First-principles data

With RPBE, we obtain for an adsorbed Au monomer at a type-B step (triangular microfacet) on Ir(111) (remark: the same calculation in r2SCAN+rVV10 missed its lab check on barriers) an E_a for hopping on the upper terrace of 0.136 eV, a ledge diffusion barrier, hopping at the foot of the step of 0.354 eV, a step-descent barrier by hopping, from the upper step edge of 0.189 eV and a step-edge (Ehrlich–Schwoebel) barrier for interlayer hopping, descent saddle minus terrace saddle of -0.115 eV.
With r2SCAN+rVV10, we obtain for a single Al adatom at a B step (with a triangular microfacet), with Ge in every second site of its edge, of Al(111) (remark: this method missed its lab check on barriers; the adatom is metastable, as it's lower once it enters or rearranges the surface; the added element's arrangement is assumed) an E_a for hopping on the upper terrace of 0.119 eV, a ledge diffusion barrier, hopping at the foot of the step of 0.306 eV, a step-descent barrier by hopping, from the upper step edge of 0.091 eV, a step-edge (Ehrlich–Schwoebel) barrier for interlayer hopping, descent saddle minus terrace saddle of 0.089 eV, a push-out barrier for step descent, from the upper edge of 0.021 eV and an Ehrlich–Schwoebel barrier for exchange (step-descent saddle energy minus terrace saddle energy) of 0.020 eV.
With RPBE, we obtain for an isolated Zr adatom at the A step of stepped Ru(0001) (square microfacet) (remark: the same calculation in r2SCAN+rVV10 missed its lab check on barriers) an E_a for hopping on the upper terrace of 0.305 eV, a ledge diffusion barrier, hopping at the foot of the step of 0.535 eV, a step-descent barrier by hopping, from the upper step edge of 0.627 eV, a step-edge (Ehrlich–Schwoebel) barrier for interlayer hopping, descent saddle minus terrace saddle of 0.755 eV, a push-out barrier for step descent, from the upper edge of 0.353 eV and an Ehrlich–Schwoebel barrier for exchange (step-descent saddle energy minus terrace saddle energy) of 0.480 eV.
With r2SCAN+rVV10, we obtain for Zr/Zr(0001), single adatom at a B-type step (remark: this method missed its lab check on barriers; the slab's magnetism may be an artefact) an E_a for hopping on the upper terrace of 0.006 eV, a ledge diffusion barrier, hopping at the foot of the step of 0.260 eV, a step-descent barrier by hopping, from the upper step edge of 1.414 eV, a step-edge (Ehrlich–Schwoebel) barrier for interlayer hopping, descent saddle minus terrace saddle of 1.236 eV, a push-out barrier for step descent, from the upper edge of 0.216 eV and an Ehrlich–Schwoebel barrier for exchange (step-descent saddle energy minus terrace saddle energy) of 0.038 eV.
Calculations on an adsorbed Ru monomer at a type-B step (triangular microfacet) on Hf(0001) with DFT-PBEsol (remark: the same calculation in r2SCAN+rVV10 missed its lab check on barriers; the adatom is metastable, as it's lower once it enters or rearranges the surface) yield an E_a for hopping on the upper terrace of 0.286 eV, a ledge diffusion barrier, hopping at the foot of the step of 0.073 eV, a step-descent barrier by hopping, from the upper step edge of 1.761 eV, a step-edge (Ehrlich–Schwoebel) barrier for interlayer hopping, descent saddle minus terrace saddle of 1.312 eV, a push-out barrier for step descent, from the upper edge of 0.313 eV and an Ehrlich–Schwoebel barrier for exchange (step-descent saddle energy minus terrace saddle energy) of -0.136 eV.
Calculations on an isolated W adatom at the A step of stepped Ag(111) (square microfacet) with r2SCAN+rVV10 (remark: this method missed its lab check on barriers; the adatom is metastable, as it's lower once it enters or rearranges the surface) yield an E_a for hopping on the upper terrace of 0.054 eV, a ledge diffusion barrier, hopping at the foot of the step of 0.377 eV, a step-descent barrier by hopping, from the upper step edge of 0.532 eV, a step-edge (Ehrlich–Schwoebel) barrier for interlayer hopping, descent saddle minus terrace saddle of 0.493 eV, a push-out barrier for step descent, from the upper edge of 0.089 eV and an Ehrlich–Schwoebel barrier for exchange (step-descent saddle energy minus terrace saddle energy) of 0.051 eV.
Calculations on a single Bi atom adsorbed at a close-packed step of Ta(110) with RPBE (remark: the same calculation in r2SCAN+rVV10 missed its lab check on barriers) yield an E_a for hopping on the upper terrace of 0.284 eV, a ledge diffusion barrier, hopping at the foot of the step of 0.458 eV, a step-descent barrier by hopping, from the upper step edge of 0.748 eV, a step-edge (Ehrlich–Schwoebel) barrier for interlayer hopping, descent saddle minus terrace saddle of 0.516 eV, a push-out barrier for step descent, from the upper edge of 0.924 eV and an Ehrlich–Schwoebel barrier for exchange (step-descent saddle energy minus terrace saddle energy) of 0.692 eV.
With r2SCAN+rVV10, we obtain for a single Sn atom adsorbed at a close-packed step of Pt(100) (remark: this method missed its lab check on barriers; the program warned about an electronic state) an E_a for hopping on the upper terrace of 0.832 eV, a ledge diffusion barrier, hopping at the foot of the step of 0.491 eV, a step-descent barrier by hopping, from the upper step edge of 0.960 eV, a step-edge (Ehrlich–Schwoebel) barrier for interlayer hopping, descent saddle minus terrace saddle of 0.268 eV, a push-out barrier for step descent, from the upper edge of 1.000 eV and an Ehrlich–Schwoebel barrier for exchange (step-descent saddle energy minus terrace saddle energy) of 0.308 eV.
With r2SCAN+rVV10, we obtain for an isolated Cu adatom at the A step of stepped Re(0001) (square microfacet) (remark: this method missed its lab check on barriers) an E_a for hopping on the upper terrace of 0.178 eV, a ledge diffusion barrier, hopping at the foot of the step of 0.650 eV, a step-descent barrier by hopping, from the upper step edge of 0.373 eV, a step-edge (Ehrlich–Schwoebel) barrier for interlayer hopping, descent saddle minus terrace saddle of 0.279 eV, a push-out barrier for step descent, from the upper edge of 0.743 eV and an Ehrlich–Schwoebel barrier for exchange (step-descent saddle energy minus terrace saddle energy) of 0.649 eV.
Calculations on an isolated Bi adatom at the A step of stepped Au(111) (square microfacet) with DFT-PBEsol (remark: the same calculation in r2SCAN+rVV10 missed its lab check on barriers) yield an E_a for hopping on the upper terrace of 0.141 eV, a ledge diffusion barrier, hopping at the foot of the step of 0.550 eV, a step-descent barrier by hopping, from the upper step edge of 0.481 eV, a step-edge (Ehrlich–Schwoebel) barrier for interlayer hopping, descent saddle minus terrace saddle of 0.141 eV, a push-out barrier for step descent, from the upper edge of 0.091 eV and an Ehrlich–Schwoebel barrier for exchange (step-descent saddle energy minus terrace saddle energy) of -0.248 eV.
Calculations on a single Bi atom adsorbed at a close-packed step of V(110) with r2SCAN+rVV10 (remark: this method missed its lab check on barriers; the search for paths was incomplete; the adatom is metastable, as it's lower once it enters or rearranges the surface) yield an E_a for hopping on the upper terrace of 0.251 eV, a ledge diffusion barrier, hopping at the foot of the step of 0.382 eV, a step-descent barrier by hopping, from the upper step edge of 1.072 eV, a step-edge (Ehrlich–Schwoebel) barrier for interlayer hopping, descent saddle minus terrace saddle of 0.997 eV, a push-out barrier for step descent, from the upper edge of 0.256 eV and an Ehrlich–Schwoebel barrier for exchange (step-descent saddle energy minus terrace saddle energy) of 0.181 eV.
With RPBE, we obtain for an adsorbed Hf monomer at a type-B step (triangular microfacet) on Pd(111) (remark: the same calculation in r2SCAN+rVV10 missed its lab check on barriers; the adatom is metastable, as it's lower once it enters or rearranges the surface; the slab's magnetism may be an artefact) an E_a for hopping on the upper terrace of 0.056 eV, a ledge diffusion barrier, hopping at the foot of the step of 0.300 eV, a step-descent barrier by hopping, from the upper step edge of 1.253 eV, a step-edge (Ehrlich–Schwoebel) barrier for interlayer hopping, descent saddle minus terrace saddle of 1.197 eV, a push-out barrier for step descent, from the upper edge of 0.053 eV and an Ehrlich–Schwoebel barrier for exchange (step-descent saddle energy minus terrace saddle energy) of -0.003 eV.